Crystal, Space group, Case, Theory, Mean strain normal to the load axis [%]
NiAgIn, #156, uniaxially strained by +2% along [1-100], DFT-PBEsol, -0.900
ScIn2AlO6, #146, uniaxially strained by +2% along [0001], DFT-PBEsol, -0.449
Ba3Ag2, #148, uniaxially strained by -1% along [11-20], DFT-PBEsol, 0.267
Cu8O3S, #111, uniaxially strained by +1% along [110], DFT-PBEsol, -0.509
InGaO3, #161, uniaxially strained by +1.6% along [11-20], DFT-PBEsol, -0.517
Ge2SbAsTe5, #156, uniaxially strained by -1.6% along [1-100], rev-vdW-DF2, 0.506
Fe6PtNi, #123, uniaxially strained by -1.5% along [110], DFT-PBEsol, 0.639
InAl4P5, R3m, -2% uniaxial strain along [0001], DFT-PBE, 0.436
InAlSb2, #156, uniaxially strained by +0.75% along [11-20], DFT-r2SCAN, -0.187
Mg3CdZn2O6, #156, uniaxially strained by -0.5% along [11-20], DFT-PBE, 0.169
Li2MnFeO4, I-4m2, +1% uniaxial strain along [110], DFT-PBE, -0.214
Ba2ZrTiO6, #123, uniaxially strained by +3% along [001], DFT (LDA), -0.814
Mo3TlTe3, #176, uniaxially strained by -1.6% along [0001], DFT-PBEsol, 0.605
FeNi5, #164, uniaxially strained by -1.2% along [0001], DFT-PBE, 0.290
Hf2Zr3CN4, #107, uniaxially strained by +1% along [110], DFT-PBE, -0.176
TiRuIrAl, #99, uniaxially strained by +2% along [110], DFT-PBEsol, -0.478
TiTa5Al2C4, #156, uniaxially strained by -0.8% along [11-20], DFT (LDA), 0.188
MgZnO2, #123, uniaxially strained by +3% along [110], DFT-PBEsol, -0.847
GeTi3O8, #149, uniaxially strained by -3% along [0001], DFT-PBEsol, 1.083
Fe3Co3Ni4, #99, uniaxially strained by -1% along [001], DFT-PBE, 0.343
Sc2InGaO6, #164, uniaxially strained by +3% along [11-20], DFT-PBE, -1.254
Nb3VC3Si, #156, uniaxially strained by -1% along [1-100], DFT-r2SCAN, 0.331
Mo2S3Se, #156, uniaxially strained by +3.6% along [11-20], PBE+D3(BJ), -0.691
SrMnSbF, #129, uniaxially strained by -1.5% along [001], DFT-PBEsol, 0.495